Calculations on monoclinic La8CoNi2Rh (space group P2/m) with DFT-r2SCAN yield a states at the Fermi level per eV per atom of its element (La 5d) of 0.83, a states at the Fermi level per eV per atom of its element (La 4f) of 0.078, a states at the Fermi level per eV per atom of its element (Co 3d) of 0.29, a states at the Fermi level per eV per atom of its element (Ni 3d) of 0.19 and a states at the Fermi level per eV per atom of its element (Rh 4d) of 0.14.